* Mo growth on Mo(321) by thermal ALD, half-cycle A: MoCl$_{5}$, half-cycle B: O$_{2}$, doses: 10 Pa for 2 s then 100 Pa for 10 s, with 5 s purges: a mean-field microkinetic model on RPBE//rev-vdW-DF2 (worse than guessing on published processes) (remark: this model missed its lab check; every site acts as a step edge in the model; saturation is unsure, as dense layers rebuild the surface; no growth of Mo, with solid Mo4O11 favoured; that may be false, as this functional puts deposition too far uphill) net growth per cycle of molybdenum at a deposition temperature of 100 °C 0.00 atoms/nm², net growth per cycle of molybdenum at a deposition temperature of 200 °C 0.00 atoms/nm², net growth per cycle of molybdenum at a deposition temperature of 300 °C 0.00 atoms/nm², net growth per cycle of molybdenum at a deposition temperature of 400 °C 0.00 atoms/nm²